First-principles data

According to r2SCAN ΔSCF, an O atom (of a hydroxyl; neighbours Zn at 1.99 Å (which has 4 O), Zn at 2.04 Å (4 O), Zn at 2.07 Å (5 O); H at 0.999 Å; 1.0 Å from the defect) at interstitial H (charge +1; as a hydroxyl; nearest metals Zn at 2.3 Å, Zn at 2.4 Å, Zn at 2.6 Å, Zn at 2.7 Å and Zn at 2.8 Å) in amorphous ternary oxide containing indium and zinc in a mole ratio of 1 to 5 (remark: a learned potential made the glass; includes a lasting rearrangement of the glass; without the cell's charged background, about 0.2 eV higher per unit of positive charge) has a core-level O 1s binding-energy shift (relative to its element's mean in the defect-free film) of 0.89 eV.
According to HSE06 ΔSCF on r2SCAN geometries, an O atom (neighbours Ga at 1.86 Å (which has 5 O), Ga at 1.87 Å (4 O), Ga at 1.93 Å (5 O)) in amorphous In-Ga-Zn oxide (In:Ga:Zn = 2:3:1) (defect-free, quenched sample 4) (remark: not checked against measurements; a learned potential made the glass) has a core-level O 1s binding-energy shift (relative to its element's mean in the defect-free film) of 0.91 eV.
According to r2SCAN ΔSCF, an O atom (neighbours Ga at 1.89 Å (which has 4 O), Ga at 1.93 Å (4 O), Ga at 1.94 Å (4 O); 2.22 Å from the defect) at an O vacancy (charge +2; the missing O was bonded to 3 Ga; nearest metals Ga at 2.2 Å, Ga at 2.3 Å, Ga at 2.4 Å, Ga at 2.9 Å and Ga at 3.3 Å) in amorphous ternary oxide containing gallium and zinc in a mole ratio of 5 to 1 (remark: not checked against measurements; a learned potential made the glass; without the cell's charged background, about 0.2 eV higher per unit of positive charge) has a core-level O 1s binding-energy shift (relative to its element's mean in the defect-free film) of 1.06 eV.
At the PBEsol ΔSCF on HSE06 geometries level, an O atom (bonded to 2 Ga at 1.89 Å and 1 In at 2.15 Å; 4.5 Å from the defect's centre; 1.1 Å into the amorphous In3GaZn2O8 from the interface) at an O vacancy (charge +2; 1.1 Å into the amorphous In3GaZn2O8 from the interface) in a stack of amorphous Al2O3 on amorphous In3GaZn2O8 (remark: atoms' shifts narrowly missed their lab check; one small model of the interface; includes a wider rearrangement of the stack; not converged with the cell's size) shows a core-level O 1s binding-energy shift (relative to the mean line inside the amorphous In3GaZn2O8 without the defect) of 0.91 eV and an initial-state part of the O 1s shift (relative to the mean line inside the amorphous In3GaZn2O8 without the defect) of 0.63 eV.
At the r2SCAN ΔSCF on r2SCAN+rVV10 geometries level, an O atom (in C4H10O3P; bonded to H and P) of reacted BuPO3H2 (split into C4H10O3P (on Ti) and H (on Ti)) on bare TiN(100) (coverage 0.56 per nm²) (remark: not checked against measurements; other products may be lower; the hole is probably overscreened in this small cell) shows a core-level O 1s binding-energy shift (relative to O bonded to H and P in gaseous BuPO3H2, after adding the adsorbate-free surface's work function) of -4.26 eV and a final-state (screening) part of the O 1s shift (relative to O bonded to H and P in gaseous BuPO3H2, after adding the adsorbate-free surface's work function) of -2.53 eV.
At the PBEsol ΔSCF on HSE06 geometries level, an O atom (bonded to 2 Si at 1.60 Å with an angle of 134°; 3.0 Å from the defect's centre; 5.2 Å into the amorphous SiO2 from the other interface) at interstitial H (charge -1; 6.0 Å into the amorphous SiO2 from the interface) in a stack of SiO2 on Si(111) (remark: atoms' shifts narrowly missed their lab check; one small model of the interface) shows a core-level O 1s binding-energy shift (relative to the same atom without the defect) of -0.68 eV, an initial-state part of the O 1s shift (relative to the same atom without the defect) of -0.66 eV and a final-state (screening) part of the O 1s shift (relative to the same atom without the defect) of -0.02 eV.
At the PBEsol ΔSCF on r2SCAN geometries level, aluminum replacing hafnium next to gallium replacing hafnium in ordered Hf₀.₅Zr₀.₅O₂ (space group Pc, No. 7) (polar orthorhombic phase, Hf and Zr in alternate (001) planes, charge -2, atom: O with 1 Al at 1.86 Å and 2 Zr at 2.01 to 2.16 Å, 1.9 Å from the defect) (remark: such values missed their lab check) shows a core-level O 1s binding-energy shift (relative to the same site in the perfect crystal) of -1.01 eV and a core-level O 1s binding-energy shift (relative to the mean over O's sites in the perfect crystal) of -0.78 eV.
At the r2SCAN ΔSCF on r2SCAN+rVV10 geometries level, an O atom (bonded to H and C, and to Si of the surface; donating an H bond to O) of intact adsorbed hexafluoroacetylacetone (enol) on bare β-Si3N4(0001) (coverage 0.67 per nm²) (remark: not checked against measurements; the surface is metastable, as it has a lower form; at best metastable, as a reacted form is lower) shows a core-level O 1s binding-energy shift (relative to O bonded to H and C in gaseous Hhfac) of -0.39 eV, an initial-state part of the O 1s shift (relative to O bonded to H and C in gaseous Hhfac) of 1.19 eV and a final-state (screening) part of the O 1s shift (relative to O bonded to H and C in gaseous Hhfac) of -1.58 eV.
At the r2SCAN ΔSCF on HSE06 geometries level, an O atom (bonded to 2 Si at 1.62 to 1.68 Å with an angle of 129°; 2.1 Å from the defect's centre; 5.3 Å into the amorphous Si4O5N2 from the other interface) at a Si dangling bond (backed by two N and one O) with added Cl (charge 0; 4.2 Å into the amorphous Si4O5N2 from the interface) in a stack of Si4O5N2 on Si(001) (remark: atoms' shifts narrowly missed their lab check; one small model of the interface) shows a core-level O 1s binding-energy shift (relative to the same atom without the defect) of 0.27 eV.
According to LAK ΔSCF on r2SCAN geometries, an O atom (neighbours Ga at 1.78 Å (which has 4 O), Zn at 1.96 Å (3 O), In at 2.12 Å (5 O); 2.52 Å from the defect) at an O vacancy with one H 2.4 Å away (charge -1; as H on metal; the missing O was bonded to 2 In, 1 Ga and 1 Zn; the metals nearest to the vacant site are In at 1.7 Å, Ga at 1.9 Å, Zn at 2.3 Å, In at 2.6 Å and Zn at 3.4 Å) in amorphous In-Ga-Zn oxide (In:Ga:Zn = 1:3:6) (remark: not checked against measurements; a learned potential made the glass; it may ionize in a larger cell; metals trap two of the electrons, and in HSE06 such forms are almost never as stable as charge +1; without the cell's charged background, about 0.2 eV higher per unit of positive charge) has a core-level O 1s binding-energy shift (relative to its element's mean in the defect-free film) of -0.28 eV.
At the PBEsol ΔSCF on HSE06 geometries level, an O atom (bonded to 3 Hf at 2.02 to 2.15 Å; 0.5 Å from the defect's centre; 2.3 Å into the amorphous HfO2 from the interface) at an O vacancy (charge +2; 1.9 Å into the amorphous HfO2 from the interface) in a stack of a-HfO₂/a-InGaZnO₄ stack (remark: atoms' shifts narrowly missed their lab check; one small model of the interface; includes a wider rearrangement of the stack; atoms move off their sites; the defect has rebonded away from its first site) shows a core-level O 1s binding-energy shift (relative to the mean line inside the amorphous HfO2 without the defect) of 0.40 eV, an initial-state part of the O 1s shift (relative to the mean line inside the amorphous HfO2 without the defect) of 0.40 eV and a final-state (screening) part of the O 1s shift (relative to the mean line inside the amorphous HfO2 without the defect) of 0.00 eV.
According to HSE06 ΔSCF, an O atom (bonded to 1 Ga at 1.86 Å, 1 Hf at 2.08 Å and 1 In at 2.12 Å; 2.1 Å from the defect's centre; 1.8 Å into the amorphous InGa3Zn2O8 from the interface) at a Ga vacancy with added 3 H (charge +3; spin moment 1 μB; 2.4 Å into the amorphous InGa3Zn2O8 from the interface) in a stack of amorphous HfO2 on amorphous InGa3Zn2O8 (remark: atoms' shifts narrowly missed their lab check; one small model of the interface; the mean of any spin-split line; includes a wider rearrangement of the stack; an unsure alignment; atoms move off their sites) has a core-level O 1s binding-energy shift (relative to the mean line inside the amorphous InGa3Zn2O8 without the defect) of 0.73 eV.
At the r2SCAN ΔSCF level, an O atom (neighbours Ga at 1.93 Å (which has 5 O), Ga at 1.95 Å (5 O), In at 2.08 Å (5 O), Ga at 2.29 Å (5 O); 2.43 Å from the defect) at interstitial H (charge -1; as H on metal; nearest metals Ga at 1.5 Å, In at 2.2 Å, Ga at 2.7 Å, Ga at 3.1 Å and Ga at 3.2 Å) in amorphous ternary oxide containing indium and gallium in a mole ratio of 1 to 5 (remark: not checked against measurements; a learned potential made the glass; usually not the lowest form at this charge; without the cell's charged background, about 0.2 eV higher per unit of positive charge) shows a core-level O 1s binding-energy shift (relative to its element's mean in the defect-free film) of -0.58 eV.
According to LAK ΔSCF on r2SCAN geometries, an O atom (neighbours Ga at 1.82 Å (which has 4 O), Zn at 1.90 Å (3 O), Zn at 1.95 Å (4 O); 3.13 Å from the defect) at an O vacancy (charge 0; the missing O was bonded to 3 Zn; nearest metals Zn at 1.6 Å, Zn at 1.7 Å, Zn at 2.1 Å, Zn at 3.0 Å and Zn at 3.0 Å) in amorphous indium gallium zinc oxide with an atomic ratio of In:Ga:Zn = 1:1:4 (remark: not checked against measurements; a learned potential made the glass) has a core-level O 1s binding-energy shift (relative to its element's mean in the defect-free film) of -0.16 eV.
At the HSE06 ΔSCF on r2SCAN geometries level, carbon replacing aluminum next to lanthanum replacing aluminum in corundum (alumina) (charge -1, atom: O with 3 Al at 1.77 to 1.86 Å and 1 La at 3.01 Å, 2.5 Å from the defect) (remark: such values missed their lab check) shows a core-level O 1s binding-energy shift (relative to the perfect crystal) of -1.84 eV.
At the r2SCAN ΔSCF on HSE06 geometries level, an O atom (bonded to 2 Si at 1.61 Å with an angle of 173°; 3.1 Å from the defect's centre; 2.5 Å into the amorphous SiO2 from the interface at the Ga face (0001) of GaN) at a Ga dangling bond (backed by three N) with added F (charge 0; at the interface at the Ga face (0001) of GaN) in a stack of SiO2 on the polar faces of GaN (remark: atoms' shifts narrowly missed their lab check; one small model of the interface) shows a core-level O 1s binding-energy shift (relative to the mean line inside the amorphous SiO2 without the defect) of -0.68 eV.